First-principles data

We ran hybrid DFT (HSE06) on NaLiCa2Cl6 [R3] and found that its calculated direct gap Eg,dir is 7.030 eV.